Simulation summary

crystal & space group & system & functional & remark & result & expt. \\
\hline
α-quartz SiO2 & P3221, No. 154 & N dopant on an O site next to a S dopant on an O site, charge +1, atom: Si with 3 O at 1.59 to 1.61 Å and 1 S at 2.29 Å, 2.3 Å from the defect & PBEsol ΔSCF on r2SCAN geometries & such values missed their lab check; the frozen core may make Si's shifts 10 to 20% too large & Si 2p core-level shift relative to the perfect crystal 0.94 eV & - \\
thermal ALD of Ru on Ru(0001) from Ru(cymene)(tmm), then CH3CH2I, then H2 & - & doses: 10 Pa for 2 s then 100 Pa for 10 s then 100 Pa for 10 s, with 5 s purges, cymene: p-cymene, tmm: trimethylenemethane & a mean-field microkinetic model on r2SCAN+rVV10//rev-vdW-DF2 (worse than guessing on published processes) & this model missed its lab check; the model has no sink for the precursor's carbon, so any that stays limits growth; no growth of Ru, with solid C favoured; that may be false, as this functional puts deposition too far uphill; not yet steady & net Ru gain per ALD cycle at a substrate temperature of 100 °C 0.059 atoms/nm²; net Ru gain per ALD cycle at a substrate temperature of 200 °C 0.0075 atoms/nm² & - \\
the reaction CH3CHCH* → CH3CCH* + H* on Mo(321) & - & - & harmonic transition-state theory on r2SCAN+rVV10//rev-vdW-DF2 & the same calculation in rev-vdW-DF2 missed its lab check on barriers; no saddle was found on the path & lg(k_fwd/s⁻¹) at 200 °C 11.8; lg(k_fwd/s⁻¹) at 300 °C 12.3; lg(k_fwd/s⁻¹) at 400 °C 12.6; log10 kb (s⁻¹ per site, unit coverages) at 300 °C 1.6 & - \\
Mo(HBr)(NH)_ads → Mo(NH)_ads + HBr_ads on Mo2N(001) (β phase, Mo/N surface termination) & - & - & rev-vdW-DF2 & - & Mo-Br bond length in the transition state (breaking bond) 3.36 Å; magnitude of the TS imaginary frequency with the slab atoms held fixed 23 cm⁻¹; net Bader charge on the adsorbate in the activated complex -0.46 e; ZPE correction to the forward barrier -0.02 eV & - \\
gaseous W(CO)4(OH2) & - & name: aquatetracarbonyltungsten & B2GP-PLYP-D3(BJ)//ωB97X-D3(BJ) & not checked against measurements & IP_vert 7.71 eV; ionization energy (adiabatic) 7.59 eV; electron affinity at the fixed neutral geometry 0.88 eV; adiabatic electron affinity 1.24 eV; VDE (anion) 1.67 eV & - \\
SiHCl(ads) → SiH(ads) + Cl(ads) on Si-terminated CoSi2(111) & - & - & harmonic transition-state theory on r2SCAN+rVV10//rev-vdW-DF2 & the same calculation in rev-vdW-DF2 missed its lab check on barriers; the barrier may be too low, as DFT didn't follow the whole path & lg(k_fwd/s⁻¹) at 200 °C 4.0; lg(k_fwd/s⁻¹) at 300 °C 5.5; lg(k_fwd/s⁻¹) at 400 °C 6.6; log10 kb (s⁻¹ per site, unit coverages) at 300 °C 4.4 & - \\
layered hexagonal Al0.75Sc0.25N with Ge donors on 18.8% of the cation sublattice and compensating metal-site vacancies on 6.25% of it, flat layers imposed & - & stress-free, one quasi-random Al24Sc12Ge9N48 cell & HSE06 on r2SCAN+rVV10 geometries & not checked against measurements & valence band top measured from that of the wurtzite phase, using anion alignment 0.49 eV; conduction band minimum relative to that of the wurtzite phase, anion-aligned 0.10 eV & - \\
amorphous InGaZnO4 of low density (5.53 g/cm³) & - & Ga atom (bonded to 4 O and 1 H; to 4 O without the defect; 1.97 Å from the defect) at interstitial H (charge -1; as H on metal; nearest metals Ga at 1.7 Å, Ga at 2.0 Å, Zn at 2.9 Å, Ga at 2.9 Å and Ga at 3.4 Å) & r²SCAN & not checked against measurements; a learned potential made the glass; usually not the lowest form at this charge; includes a lasting rearrangement of the glass; without the cell's charged background, about 0.2 eV higher per unit of positive charge; with the core hole its sign may differ & initial-state contribution to the Ga 1s binding energy shift from the average over Ga atoms in the defect-free film -0.10 eV; Ga 1s binding energy shift in the initial-state approximation, relative to the same atom without the defect -0.08 eV & - \\
gas-phase reaction YCp3(NMe3) → YCp3 + NMe3 & - & - & a collision-limit estimate on r2SCAN-D4//PBE0-D3(BJ) & not checked against measurements; at the collision or kT/h limit & log10 of an upper bound on the high-pressure rate constant in s⁻¹ at 300 °C 13.1 & - \\
chlorinated monoclinic HfO2(-111), with 9.2 Cl per nm² & - & reaction Hf* + Cl* + H(Me2amd)(g) → Hf(Me2amd)* + HCl(g) (Me2amd = N,N'-dimethylacetamidinate) at a top Hf atom (originally bonded to 4 O and 3 Cl), 1.31 nm² cell & rev-vdW-DF2//r2SCAN+rVV10 & not checked against measurements; includes the strain of a crowded layer; may include a rearrangement of the surface & reaction energy of the ligand's uptake -1.08 eV & - \\
NbAs & I41md, No. 109 & free-standing (001) nanofilm (thickness 2.36 nm), 16 atomic layers, unlike faces with the top one Nb-terminated & RPBE on rescaled r2SCAN geometries & - & maximum atomic magnetic moment 1.03 μ_B; lowest site magnetic moment (largest moment taken as positive) -0.03 μ_B; sum of local magnetic moments per 16-atom cell 1.05 μ_B & - \\
wurtzite BeO & P63mc, No. 186 & diffusion of O-site N via O vacancies, path: the lowest for long-range travel within one plane, charge +1 & HSE & a rival form or path lies close; not checked against measurements & activation volume for migration (positive when the barrier increases with pressure) 1.3 Å3; ∂Em/∂ε_biax in the (001) plane, tensile strain positive 22 meV/%; minimum strain derivative of the migration barrier over orientations, uniaxial stress along [100] (tensile strain positive) -37 meV/%; largest (most positive) strain coefficient of the migration energy among orientations, under uniaxial tension along [100] 98 meV/% & - \\
cyclo[CH2CH2CH2CH2CH2]* → cyclo[CH2CH2CH2CH2CH]* + H* on Ir(211) & - & - & RPBE//rev-vdW-DF2 & the reactant is unbound in this method, so this means little & forward activation barrier from the adsorbed reactant 0.67 eV & - \\
initially bare NiAl(110), after adsorbing 1.1 O per nm² & - & removal of one surface atom as AlO(g), 0.92 nm² cell & RPBE//r2SCAN+rVV10 & not checked against measurements; an upper bound & removal energy at the easiest site found, with any ligands taken from the surface 5.52 eV & - \\
OH⁻-induced splitting of the Si–N bond of the water-solvated silicon nitride cluster Si(NH2)3-NHSiH3 & - & 3 further explicit waters, etchant at 1 mol/L, associative path & DLPNO-CCSD(T)/CBS//B3LYP-D4 plus ωB97M-V/SMD solvation & this method missed its lab check; the change with temperature is unreliable; ωB97M-V's Si-N barriers are far below those from measured etch rates & log10 k (Eyring, per bond, k in s⁻¹, 80 °C, 1 M etchant) 0.8 & - \\
GaF3(01-12) at its fivefold site & - & reaction Ga* + 3 F* + Hhfac(g) → Ga vacancy + GaF2(hfac)(g) + HF(g) at a top Ga atom (originally bonded to 5 F), 2.01 nm² cell & rev-vdW-DF2//r2SCAN+rVV10 & r2SCAN+rVV10 missed its lab check on which materials etch & overall reaction energy per atom removed 3.05 eV & - \\
amorphous In-Zn oxide (In:Zn = 1:1) & - & O atom (neighbours Zn at 1.93 Å (which has 4 O), Zn at 1.97 Å (3 O), In at 2.18 Å (5 O), In at 2.34 Å (5 O); 2.77 Å from the defect) at an O vacancy (charge 0; the missing O was bonded to 2 In and 1 Zn; nearest metals Zn at 1.7 Å, In at 1.7 Å, In at 2.1 Å, In at 3.2 Å and In at 3.4 Å), 1 eV broadening, energy scale calibrated to ZnO's measured peak & r2SCAN with half a core hole & such values missed their lab check; a learned potential made the glass & O K-edge absorption onset at a cross section of 0.25 Mb 531.24 eV; center of gravity of the O K-edge absorption from 528 to 548 eV 538.52 eV; position of the 1st of 3 absorption peaks at the O K edge 533.4 eV; E_peak (O K-edge XAS, 2nd of 3 peaks) 537.8 eV; O K-edge photoabsorption peak location (no. 3 of 3) 543.2 eV & - \\
corundum (Al2O3) & - & Zn dopant on an Al site, charge 0, spin 1/2, about C1 symmetry, nucleus: O with 3 Al at 1.85 to 1.94 Å and 1 Zn at 2.11 Å, 2.6 Å from the atom with the most spin & HSE & - & principal component of A(¹⁷O) with the smallest absolute value 4.15 MHz; principal component of A(¹⁷O) with the second-largest magnitude 4.23 MHz; largest-magnitude principal value of the ¹⁷O hyperfine tensor -43.4 MHz; core-polarisation term of the isotropic ¹⁷O HFCC 13.0 MHz & - \\
surface reaction HCHO* → CH2* + O* on the Ni-terminated δ-Ni2Si(100) surface (axes b < a < c) & - & - & harmonic transition-state theory on RPBE//rev-vdW-DF2 & - & lg(k_fwd/s⁻¹) at 200 °C 5.9; lg(k_fwd/s⁻¹) at 300 °C 7.2; lg(k_fwd/s⁻¹) at 400 °C 8.1; log10 kb (s⁻¹ per site, unit coverages) at 300 °C 2.8; log10 of the reactive sticking probability at 300 °C -6.4 & - \\
P21/c ZrO2 with 12.5% of the cations replaced by Cr, charge-balanced by O vacancies at 3.12% site concentration & - & stress-free, one quasi-random Zr28Cr4O62 cell & GGA-PBEsol & not checked against measurements & computed bandgap (counting any defect levels) 0.9 eV & - \\
AB-type thermal ALD of CoSi (A = Co(TMEDA)Cl2, B = SiH3CH3) on the Co,Si-terminated CoSi(100) surface & - & doses: 10 Pa for 2 s then 100 Pa for 10 s, with 5 s purges, tmeda: tetramethylethylenediamine & a mean-field microkinetic model on RPBE//rev-vdW-DF2 (worse than guessing on published processes) & this model missed its lab check; growth from the precursor alone may be false; the precursor already loosens a ligand as it lands; the model has no sink for the precursor's carbon, so any that stays limits growth; some by-products' volatility is assumed; self-limited growth, off the film's composition; the amount may depend on the film's assumed reach & net Co gain per ALD cycle at a substrate temperature of 200 °C 12 atoms/nm²; net Si gain per ALD cycle at a substrate temperature of 200 °C 24 atoms/nm²; net Co gain per ALD cycle at a substrate temperature of 300 °C 11 atoms/nm²; net Si gain per ALD cycle at a substrate temperature of 300 °C 23 atoms/nm²; net Co gain per ALD cycle at a substrate temperature of 400 °C 15 atoms/nm²; net Si gain per ALD cycle at a substrate temperature of 400 °C 30 atoms/nm² & - \\
two-atom system of uncharged Pt and Pb in free space & - & lowest electronic state found, relative to the separate atoms & scalar-relativistic r2SCAN & not checked against measurements; lacks spin-orbit coupling, which matters here & interaction energy at a separation of 2 Å -0.708 eV; interaction energy at a separation of 2.2 Å -3.505 eV & - \\
a-MoO3 with 4.1 OH/nm² (Mo native oxide model) & - & reaction O-[C6H11]* + MoO2Cl2 → O-MoOCl2(O[C6H11])* at a full inhibitor layer of 3-hexyne (bound by hexyne + H* → C6H11*; 2.7 per nm²), 1.46 nm² cell, gas at 10 Pa & transition-state theory on optB88-vdW//r2SCAN+rVV10 & not checked against measurements; one patch of a glass that a learned potential made; the product can fall back, so it assumes a further step that takes 1 s; with estimated vibrations & base-10 logarithm of the per-site net rate in s⁻¹ at 250 °C, assuming no competing reactions -6.7; base-10 logarithm of the per-site net rate in s⁻¹ at 400 °C, assuming no competing reactions -7.7; base-10 logarithm of the per-site net rate in s⁻¹ at 550 °C, assuming no competing reactions -8.8 & - \\
Janus MoSSe monolayer (Se-Mo-S, S facing up) on a single MoSe2 layer in AbA CbC registry & - & sites lettered from the bottom, anions in capitals, strained to a common lattice & r2SCAN+rVV10 & not checked against measurements & relative stacking energy (AbA BaB set to zero) 22.05 meV per unit cell; interlayer gap Δz between the interfacial atomic planes 3.380 Å; electrostatic potential jump from the vacuum below to the vacuum above -723.9 mV; in-plane rigid-layer mode frequency 11.9 cm⁻¹; interlayer breathing mode frequency in the rigid-layer approximation 27.8 cm⁻¹; bottom-to-top interlayer electron transfer Δn -0.21 ×10¹² cm⁻² & - \\
Σ17 [1-10](223) symmetric tilt grain boundary in CsCl-type RhAl & - & - & r²SCAN & - & site-to-nucleus distance of the largest interstitial site 2.20 Å & - \\
gas-phase EI fragmentation NbOBr2 + e⁻ → [NbBr2]⁺ + O + 2e⁻ & - & - & CCSD(T)//ωB97X-D3(BJ) & not checked against measurements; some of this molecule's thresholds have a large triples correction & thermodynamic threshold (T = 0 K) 15.44 eV & - \\
bixbyite In2O3 & Ia-3 & Sb on In's site, S6-symmetric In site, charge +2, no free-carrier scattering, 1e20 defects/cm³ & r2SCAN + T-matrix and Boltzmann transport & this method missed its lab check on dopants that give free carriers & average phonon-defect scattering rate at 0.5 THz due to the mass difference only 5.8e-05 ns⁻¹; average phonon-defect scattering rate at 1 THz due to the mass difference only 0.00095 ns⁻¹; average phonon-defect scattering rate at 1.5 THz due to the mass difference only 0.0054 ns⁻¹; average phonon-defect scattering rate at 2 THz due to the mass difference only 0.022 ns⁻¹; average phonon-defect scattering rate at 3 THz due to the mass difference only 0.40 ns⁻¹; average phonon-defect scattering rate at 4 THz due to the mass difference only 0.35 ns⁻¹ & - \\
diamond cubic Si & Fd-3m, No. 227 & Ta at a substitutional site, in its lowest form at each charge & r²SCAN & - & (1+/0) level relative to the valence band maximum 0.15 eV; pressure coefficient of ε(+1/0) − EV 54 meV/GPa; ∂(E_CBM − ε(+1/0))/∂P -72 meV/GPa & Si (Fd-3m): defect level above the valence band = 0.58 eV (for Ta, donor) \\
bond scission in a free Si(SiCl3)Cl molecule to form SiCl and SiCl3 & - & - & B2GP-PLYP-D3(BJ)//ωB97X-D3(BJ) & not checked against measurements & bond dissociation energy at 0 K 2.53 eV & - \\
gas-phase EI fragmentation CoHCl + e⁻ → [CoCl]⁺ + H + 2e⁻ & - & - & ωB97M-V//ωB97X-D3(BJ) & not checked against measurements & thermodynamic threshold (T = 0 K) 11.35 eV & - \\
β-Si3N4 & P63/m, No. 176 & C in an interstitial position, charge +2, Cs symmetry, atom: the defect's C, with 2 N and 2 Si as neighbours & r²SCAN & the structure may be metastable in r2SCAN & largest eigenvalue of the on-site force-constant matrix (all other atoms held fixed) 42.9 eV/Å²; middle eigenvalue of the on-site force-constant matrix with all other atoms held fixed 35.2 eV/Å²; self-force constant along the softest principal axis with the rest of the lattice frozen 12.6 eV/Å² & - \\
gas-phase reaction Ti(CH3)2Cp2 → Ti(CH3)2Cp + Cp & - & - & rev-vdW-DF2//PBE0-D3(BJ) & not checked against measurements & molar reaction enthalpy at 298 K 339.4 kJ mol⁻¹ & - \\